DFT results

| Formula | Space group | Case | Functional | Remark | Result |
|---|---|---|---|---|---|
| GaInN2 | P-4m2 | uniaxially strained by +3% along [110], zero transverse strain | GGA-PBEsol | - | mean distance to the nearest neighbour 2.037 Å; shortest distance from N to its first shell of neighbours 1.996 Å; longest distance from N to its first shell of neighbours 2.160 Å |
| TiEuO2S | P4/mmm | - | MACE-MPA-0 (machine-learned potential) | without LO-TO splitting | highest zone-center phonon frequency 407 cm⁻¹ |
| TaW | Pm-3m | - | MACE-MPA-0 (machine-learned potential) | - | energy relative to the Amm2 structure -33.02 meV/atom |
| SnPt2MoS8 | Cm | - | r2SCAN+rVV10 | doubtful: it includes the strain energy of another functional's geometry | formation energy -0.5 eV per atom |